First-principles data

When the reaction Si2H6(g) + H* → Si2H5* + H2(g) (exchange with a surface group; the molecule's Si atom gives one of its own H atoms to the leaving group, and takes the surface's) at a surface Ge atom next to Si on Si(001)-2x1:H (2.36 nm² cell) is calculated with transition-state theory on ωB97M-V//r2SCAN+rVV10 with a CCSD(T) cluster correction (remark: not checked against measurements), the common logarithm of the rate constant in s⁻¹ for the adsorbed reactant to cross the barrier at 800 °C is 3.0 and the common logarithm of the rate constant in s⁻¹ for the adsorbed reactant to cross the barrier at 1000 °C is 4.7. We ran transition-state theory on RPBE//r2SCAN+rVV10 on the etch step (*Si)SiBr3 → *SiBr + SiBr2(g) (SiBr2 leaving; once the site has reacted with 2 HBr) on Si(100)-(2×1):Br with one Br on each dimer atom (1.18 nm² cell) (remark: r2SCAN+rVV10 missed its lab check on barriers; includes the strain of a crowded layer) and found that its log10(k [s⁻¹]) of the activated step at 25 °C is 0.6, its log10(k [s⁻¹]) of the activated step at 250 °C is 6.1 and its log10(k [s⁻¹]) of the activated step at 600 °C is 9.0. When the reaction O-Sn(NMe2)3* + OH → O-Sn(NMe2)2(NMeCH2)* + H2O (hydrogen abstraction by a radical; following O-H* + Sn(NMe2)4 → O-Sn(NMe2)3* + HNMe2; the grafted Sn is bonded to one O of the surface) on OH-terminated α-cristobalite SiO$_{2}$(101), 4.9 single SiOH/nm² (1.63 nm² cell) is calculated with transition-state theory on rev-vdW-DF2//r2SCAN+rVV10 (remark: not checked against measurements; depends on whether the radical takes a hydrogen bond; the products lie above the transition state; the surface has already gained unpaired spins), the common logarithm of the rate constant in s⁻¹ for the adsorbed reactant to cross the barrier at 100 °C is 6.7, the common logarithm of the rate constant in s⁻¹ for the adsorbed reactant to cross the barrier at 200 °C is 7.9, the common logarithm of the rate constant in s⁻¹ for the adsorbed reactant to cross the barrier at 300 °C is 8.6 and the common logarithm of the rate constant in s⁻¹ for the adsorbed reactant to cross the barrier at 400 °C is 9.2.